Crystal & Symmetry & System & Method & Remark & Result \\
\hline
Co$_{4}$AsP$_{3}$SeS$_{3}$ & #146 & - & PET-OMat-S (machine-learned potential) & - & Hill-averaged shear modulus G$_{H}$ 100.4 GPa; Hill-averaged Young's modulus 242.6 GPa; elastic constant C$_{11}$ 275.0 GPa; elastic constant C$_{12}$ 73.12 GPa; elastic constant C$_{13}$ 77.73 GPa; elastic constant C$_{33}$ 239.0 GPa \\
Nb-Ru-Ag compound Nb$_{3}$Ru$_{4}$Ag & #139 & - & TM & - & density of states within about 0.2 eV of the Fermi energy 0.340 states/eV per atom \\
rock-salt TiN & #225 & +2.4% biaxial strain in the (111) plane & LDA & - & in-plane ρ$_{0}$ × λ (⊥ c) 6.191 10⁻¹⁶ Ω m²; c-axis resistivity scaling figure of merit (ρ$_{0λ}$) 5.709 10⁻¹⁶ Ω m²; energy relative to the unstrained structure 19.06 meV/atom; mean biaxial stress (tension positive) 13.79 GPa \\
SnSi$_{2}$Ge$_{3}$ & #156 & -1% biaxial strain in the (0001) plane & HSE06 & doubtful & computed E$_{gap}$ 0.35 eV \\
niobium carbide Nb$_{3}$C & #63 & on the lattice of V3C & vdW-DF-cx & - & density of states within about 0.2 eV of the Fermi energy 0.453 states/eV per atom \\
Ge5SSeTe3 & Cm & -2% biaxial strain in the (001) plane & r2SCAN & - & energy relative to the unstrained structure 3.577 meV/atom; mean biaxial stress (tension positive) -1.129 GPa \\
Na$_{3}$AsS$_{4}$ & #217 & - & HSE06 & - & average volume per atom 22.2 Å³ per atom \\
KTlH$_{2}$Br$_{4}$ & #97 & - & PET-MAD-S 1.6 (machine-learned potential) & - & lowest zone-center optical phonon frequency (negative if imaginary) 28.84 cm-1 \\
GeSiCSn & #160 & - & AM05 & - & formation energy per atom 0.37 eV atom⁻¹ \\
A15 Nb & - & - & MS-B86bl & - & density of states within about 0.4 eV of the Fermi energy 1.353 states/eV per atom \\
potassium indium silicide KInSi & #187 & - & HSE06 & - & computed E$_{gap}$ 0.38 eV \\
Nb-Pd compound Nb$_{3}$Pd$_{2}$ & #139 & - & PBEsol & without LO-TO splitting & highest phonon wavenumber at q = 0 (without LO–TO splitting) 238 cm-1 \\
Pb$_{4}$Se$_{2}$STe & #8 & - & PET-MAD-S 1.6 (machine-learned potential) & without LO-TO splitting & highest phonon wavenumber at q = 0 (without LO–TO splitting) 169 cm-1 \\
Mg-Y-Lu-In compound Mg$_{2}$YLu$_{2}$In & #156 & - & MACE-MPA-0 (machine-learned potential) & - & transverse acoustic velocity v$_{T}$ in polycrystalline form 2.027 km/s; Θ$_{D}$ (elastic) 227.0 K \\
Cd2OS & P3m1 & at 2 GPa & HSE06 & - & computed direct band gap 0.569 eV \\
SiC$_{2}$O$_{4}$ & #15 & - & rVV10 & - & lowest zone-center optical phonon frequency (negative if imaginary) -45.06 cm-1 \\